Simulation summary

orthorhombic Sc3V3Ru10B4 (Amm2) by r²SCAN → average Bader volume of Sc 9.7 Å^3, average Bader volume of V 9.5 Å^3, average Bader volume of Ru 16.7 Å^3, average Bader volume of B 7.6 Å^3
orthorhombic ScNi6Cu6 (Immm) by r²SCAN → N_3d(EF) of Sc in states/(eV·Sc atom) 0.33, N_3d(EF) of Ni in states/(eV·Ni atom) 0.85, N_3d(EF) of Cu in states/(eV·Cu atom) 0.13
MgCo5MnO12 (P1) by r²SCAN+U+rVV10 → bulk modulus divided by modulus of rigidity 1.72, longitudinal acoustic velocity 5.87 km/s, transverse sound velocity 3.36 km/s, mean sound speed 3.73 km/s, Debye temp. 518 K, glass limit of κ_lat 1.5 W/m-K
SrFeHf2N4 (Cmcm) by r²SCAN → N_4d(EF) of Sr in states/(eV·Sr atom) 0.086, N_3d(EF) of Fe in states/(eV·Fe atom) 0.82, N_5d(EF) of Hf in states/(eV·Hf atom) 0.25, N_2p(EF) of N in states/(eV·N atom) 0.083
triclinic C14H32Br6P2Se (P-1) by HSE06 → calculated minimum direct band gap 3.18 eV, calculated SOC-corrected band gap 3.10 eV
monoclinic MgVF6 (C2/m) by r²SCAN+U → atomic volume 13 Å³/atom
cubic Na3SbTe3 (P2_13) by r²SCAN+rVV10 → bandgap pressure coefficient αP -57.6 meV/GPa, calculated band gap volume deformation potential 1.06 eV, calculated V(∂Eg^dir/∂V) 1.17 eV, incompressibility K 18.4 GPa
orthorhombic Mg6Pd5Au (Cmmm) by r²SCAN → ε1 at 633 nm -10, imaginary permittivity ε″ at 633 nm 6.1
La2PdCuZn4 (Amm2) by r²SCAN → resistivity × MFP, worst axis 29.6 ×10⁻¹⁶ Ω m²
monoclinic NaNiZr2F11 (C2/m) by r²SCAN+U → number of electrons in occupied 3d states per Ni atom 8.1, centroid of the occupied Ni 3d PDOS (E_VBM = 0) -1.29 eV, number of electrons in occupied 4d states per Zr atom 1.5, centroid of the occupied Zr 4d PDOS (E_VBM = 0) -3.81 eV, number of electrons in occupied 2p states per F atom 5.6, centroid of the occupied F 2p PDOS (E_VBM = 0) -2.65 eV
monoclinic CrRu2 (Cm) by r²SCAN → N_3d(EF) of Cr in states/(eV·Cr atom) 0.74, N_4d(EF) of Ru in states/(eV·Ru atom) 0.74
monoclinic ZnCrO3 (C2/c) by r²SCAN+U → bulk modulus divided by modulus of rigidity 3.06, longitudinal acoustic velocity 6.99 km/s, transverse sound velocity 3.34 km/s, mean sound speed 3.75 km/s, Debye temp. 510 K, glass limit of κ_lat 1.6 W/m-K
cubic TiTaFeIr (F-43m) by r²SCAN → electronic density of states at the Fermi level N(EF) 0.59 per eV per atom
monoclinic LaSbO (C2/m) by r²SCAN (remark: elastically unstable) → single-crystal elastic constant C44 -2.8 GPa, single-crystal elastic constant C55 11.7 GPa, single-crystal elastic constant C66 19.4 GPa, single-crystal elastic constant C15 2.5 GPa, single-crystal elastic constant C25 -2.9 GPa, single-crystal elastic constant C35 -5.1 GPa
monoclinic CuMg4Al9Si9O36 (P2) by HSE06 → calculated minimum direct band gap 4.35 eV, calculated SOC-corrected band gap 4.32 eV
Y6Mg23Zn (Fm-3m) by r²SCAN → electronic density of states at the Fermi level N(EF) 0.62 per eV per atom